Computed values

(11-20) hexagonal AlNiPdHf surface (P-6m2, no. 187), 8.3 Å film / HISS / density of states within about 0.2 eV of the Fermi level 0.369 states/eV per atom
LaZnGa3 (P21/m), (001) surface, 5.7 Å film / r2SCAN / density of states within about 0.2 eV of the Fermi level 0.313 states/eV per atom
tetragonal In<sub>4</sub>Rh<sub>5</sub>Nb (P4/mmm, no. 123) / HISS / density of states within about 0.2 eV of the Fermi level 0.396 states/eV per atom
hexagonal Ga<sub>2</sub>Fe<sub>2</sub>S<sub>5</sub> (P6<sub>3</sub>/mmc, no. 194), ultrathin sheet, 1 layer / r2SCAN+rVV10 (remark: not the ground state; doubtful: the cells may differ in a second way, such as a distortion that only some of them made, so their differences needn't come from the stated change) / density of states within about 0.2 eV of the Fermi level 0.496 states/eV per atom